Simulation summary

compound, functional, D_calc [g/cm³], energy relative to competing phases [meV/atom], atomization energy per atom [eV per atom], observed
beta-AlNaO2, r2SCAN meta-GGA, 2.77, -107, 5.40, density 2.693 g/cm³ (β)